Calculated properties

Ta9As2Te16 in P1, close pair by PET-OMat-S (machine-learned potential) (remark: doubtful: it includes the strain energy of another functional's geometry) => E(pair) − E(isolated defects) -0.469 eV
MgCd5Zn6S9Se3 in Cm, far pair by r2SCAN+D3(BJ)-ATM (remark: doubtful: the reference from which the result counts may be unsound) => E(pair) − E(isolated defects) 0.184 eV
La3Y6In9Bi2Te16 in P1, far pair by DFT-PBEsol (remark: doubtful) => E(pair) − E(isolated defects) 0.165 eV
Hg7ZnAsTe7 in P1, close pair by PET-MAD-S 1.6 (machine-learned potential) (remark: doubtful: the cell, or its vacuum, may be too small for this result) => E(pair) − E(isolated defects) 0.155 eV
NaSc7C6 in P21, far pair by DFT-PBEsol (remark: doubtful) => E(pair) − E(isolated defects) 0.565 eV
In7GeN6As2 in P1, close pair by r2SCAN+D3(BJ) (remark: doubtful) => E(pair) − E(isolated defects) -0.180 eV
Ba4CuPt7 in C2221, middle pair by DFT-HSE06 (remark: doubtful: it includes the strain energy of another functional's geometry) => E(pair) − E(isolated defects) 0.037 eV
Y3Ta6ON11 in Amm2, close pair by HISS (remark: doubtful: it includes the strain energy of another functional's geometry) => E(pair) − E(isolated defects) 0.133 eV
Au8Cu7Mo in Fmmm, close pair by GAM (remark: doubtful: it includes the strain energy of another functional's geometry) => E(pair) − E(isolated defects) -1.316 eV
Mg2Cd2Zn4AsTe7 in Cm, far pair by DFT-HSE06 (remark: doubtful: it includes the strain energy of another functional's geometry) => E(pair) − E(isolated defects) -0.076 eV
As14Be2Te19 in P1, close pair by HSE06+D3(BJ) (remark: doubtful: it includes the strain energy of another functional's geometry) => E(pair) − E(isolated defects) -1.751 eV
ScTi7Ni4 in Imma, middle pair by SG4 (remark: doubtful: it includes the strain energy of another functional's geometry) => E(pair) − E(isolated defects) 0.030 eV
Ga6Al2P2SiSb5 in Amm2, far pair by WC (remark: doubtful: it includes the strain energy of another functional's geometry) => E(pair) − E(isolated defects) 0.069 eV
Pt3Pd3S11Cl in Cm, close pair by r2SCAN+D3(BJ) => E(pair) − E(isolated defects) 0.148 eV
CdIn7P4As3Sb in P1, close pair by DFT (LDA) (remark: doubtful: it includes the strain energy of another functional's geometry) => E(pair) − E(isolated defects) 0.296 eV
Ti9Sc2Al25 in C2, far pair by DFT-HSE06 (remark: doubtful: it includes the strain energy of another functional's geometry) => E(pair) − E(isolated defects) 0.611 eV
Y3MnAlPS6 in P1, middle pair by MACE-MPA-0 (machine-learned potential) (remark: not the ground state) => E(pair) − E(isolated defects) 0.677 eV
GaAl5GeBN8 in P1, close pair by DFT-r2SCAN (remark: doubtful) => E(pair) − E(isolated defects) -1.027 eV
TiCo7Al8 in Cmmm, middle pair by SevenNet-0 (machine-learned potential) => E(pair) − E(isolated defects) 0.135 eV
Ga3Al2B10P15 in P1, far pair by r2SCANh (remark: doubtful: it includes the strain energy of another functional's geometry) => E(pair) − E(isolated defects) -0.051 eV
Ga4B4P5TeSb2 in P1, middle pair by DFT (LDA) (remark: doubtful: it includes the strain energy of another functional's geometry) => E(pair) − E(isolated defects) 0.315 eV
Ba5SrZn6Ga2 in P1, close pair by DFT-HSE06 (remark: doubtful: it includes the strain energy of another functional's geometry) => E(pair) − E(isolated defects) 0.041 eV
ScAg5O9 in P1, close pair by DFT-r2SCAN => E(pair) − E(isolated defects) -0.211 eV
Ti9Fe2Au16 in Imm2, middle pair by OFR2 (remark: doubtful: it includes the strain energy of another functional's geometry) => E(pair) − E(isolated defects) 0.175 eV